Crystal & Space group & Case & Functional & Remark & Result \\
\hline
Cd2Zn3S2Te3 & R3m & -1% biaxial strain in the (0001) plane & r2SCAN & - & calculated electronic band gap 0.4 eV \\
orthorhombic Br4 Mn1 Rb2 & Fmmm & ε_[001] = +2%, uniaxial & PBEsol+DMFT & - & maximum dynamically screened moment of a d shell in the paramagnetic state 4.854 μB; largest equal-time local magnetic moment of any d shell 4.868 μB \\
tetragonal Np1 O1 Se1 & P4/nmm & - & PBEsol & - & largest on-site spin moment 3.183 μB \\
La2NiO4 & Cmce & at 5 GPa & PBEsol & - & magnetic moment per atom 0.1 μB per atom \\
monoclinic ordered GaP₀.₆As₀.₄ & C2 & - & r2SCAN & doubtful & electron effective mass m* 0.19 m0 \\
tetragonal O4 Rb3 Rh1 & I4/mmm & - & revTPSS & - & DOS within ~0.2 eV of EF 0.384 states/eV per atom; degree of spin polarisation around EF 99.59 %; largest on-site spin moment 0.929 μB \\
tetragonal ordered AuCd₀.₅Zn₀.₅ & I4/mmm & - & vdW-DF3-opt2 & - & DOS within ~0.2 eV of EF 0.250 states/eV per atom; mean carrier speed at the Fermi energy 14.38 10⁵ m/s \\
monoclinic Ge1 Ni1 Pt1 Si1 & Pm & - & PBEsol & - & DOS within ~0.2 eV of EF 0.264 states/eV per atom \\
Co3CuAl2 & P3m1 & at 4.5 GPa & LDA & - & magnetic moment per atom 0.3 μB per atom \\
monoclinic Ca1 Cu1 Mg5 Zn1 & C2/c & - & LDA & - & DOS within ~0.4 eV of EF 0.468 states/eV per atom \\
orthorhombic Mg1 S6 Zn5 & C222 & constrained to the MgCd₅S₆ lattice & PBEsol+D3 & - & calculated electronic band gap 1.4 eV \\
orthorhombic ordered YGa₂Sc₀.₅Al₀.₅N₄ & Amm2 & ε_[001] = -1%, uniaxial & HSE06 & - & optical absorption threshold at 10 per micron 4.242 eV; reflectivity at 589 nm 16.66 %; n(589 nm) 2.379; optical extinction coefficient at a wavelength of 589 nm 0.000; n(193 nm) 2.731; optical extinction coefficient at a wavelength of 193 nm 1.548 \\